Simulation summary

| Compound | Case | Functional | Remark | E_rel of the initial state (ref. charge-neutral passivated site alone and free HCl) [eV] |
|---|---|---|---|---|
| threefold-coordinated Si atom with one dangling bond and three O neighbours, near the interface between SiO2 and Si(110) | 4.3 Å into the amorphous SiO2 from interface 2, total charge 0, reaction: Si-H + HCl → Si-Cl + H2 | RPBE | one path at one site in one model; the reactants have a lower arrangement; not checked against measurements | 1.97 |
| a Si dangling bond (backed by three O) near the interface of SiO2 on Si0.75Ge0.25(110) strained to Si | 4.3 Å into the amorphous SiO2 from interface 2, total charge 0, reaction: Si-H + HCl → Si-Cl + H2 | HSE06 | one path at one site in one model; an end point may not be fully relaxed; the reactants have a lower arrangement; not checked against measurements | 1.28 |